DFT results

| compound | system | functional | remark | result |
|---|---|---|---|---|
| reaction RhCp(CO)2* → RhCp(CO)* + CO* on Rh(111) precovered with 5.1 H per nm² | 1.57 nm² cell | harmonic transition-state theory on RPBE//rev-vdW-DF2 | may be too fast, as any rise to the separated fragments isn't counted | decadic logarithm of the forward rate coefficient in s⁻¹ at 200 °C 12.0; decadic logarithm of the forward rate coefficient in s⁻¹ at 300 °C 12.1; decadic logarithm of the forward rate coefficient in s⁻¹ at 400 °C 12.2; log10 of the reactive sticking coefficient at 300 °C, neglecting site blocking by the layer 0.0 |
| transfer of the trimethylenemethane ligand from adsorbed Ru(tmm)(CO)2 to the Ru(0001) surface to leave adsorbed Ru(CO)2 | tmm: trimethylenemethane | harmonic transition-state theory on r2SCAN+rVV10//rev-vdW-DF2 | the same calculation in rev-vdW-DF2 missed its lab check on barriers; the saddle has no imaginary mode on a rigid slab | decadic logarithm of the forward rate coefficient in s⁻¹ at 200 °C 7.9; decadic logarithm of the forward rate coefficient in s⁻¹ at 300 °C 8.7; decadic logarithm of the forward rate coefficient in s⁻¹ at 400 °C 9.3; log10 of the reverse rate constant in s⁻¹ at 300 °C, per site at unit coverages 4.5 |
| surface reaction CC(O)CHCO_ads → CHC(C)O_ads + CO_ads over Mo(111) | - | harmonic transition-state theory on optB88-vdW//rev-vdW-DF2 | the same calculation in rev-vdW-DF2 missed its lab check on barriers | decadic logarithm of the forward rate coefficient in s⁻¹ at 200 °C 4.7; decadic logarithm of the forward rate coefficient in s⁻¹ at 300 °C 6.2; decadic logarithm of the forward rate coefficient in s⁻¹ at 400 °C 7.2; log10 of the reverse rate constant in s⁻¹ at 300 °C, per site at unit coverages 4.8 |
| the reaction IrO(CH2CHCHCH2)* → IrO* + CH2CHCHCH2* on Ir(111) | - | harmonic transition-state theory on rev-vdW-DF2 | this method missed its lab check on barriers | decadic logarithm of the forward rate coefficient in s⁻¹ at 200 °C 8.4; decadic logarithm of the forward rate coefficient in s⁻¹ at 300 °C 9.2; decadic logarithm of the forward rate coefficient in s⁻¹ at 400 °C 9.8; log10 of the reverse rate constant in s⁻¹ at 300 °C, per site at unit coverages 4.1 |